SnSi2CGe2 (space group Cm), (010) surface, 5.5 Å film by DFT (PBE) → surface energy per unit area 0.81 J/m^2
(001) rock-salt aluminium arsenide surface, 13.1 Å film by r2SCAN+D4 → surface energy per unit area 0.63 J/m^2
(10-10) hexagonal MgScPtSi surface (space group No. 186), 7.5 Å film by MACE-MPA-0 (machine-learned potential) → surface energy per unit area 1.40 J/m^2
krutaite (copper diselenide), (110) surface, 4.4 Å film by PET-OMAD-S (machine-learned potential) → surface energy per unit area 0.40 J/m^2
(11-20) trigonal lanthanum lutetium oxide surface (space group No. 156), 3.8 Å film by DFT (PBE) → surface energy per unit area 0.86 J/m^2
(010) monoclinic Sn2Si2Ge3C surface (space group No. 8), 5.8 Å film by PET-MAD-S 1.6 (machine-learned potential) → surface energy per unit area 0.63 J/m^2
Ta2W (space group P4/mmm), (110) surface, 9.2 Å film by MACE-MPA-0 (machine-learned potential) → surface energy per unit area 2.63 J/m^2
(001) orthorhombic WCr2Si6 surface (space group No. 21), 12.8 Å film by PET-OMat-S (machine-learned potential) → surface energy per unit area 1.63 J/m^2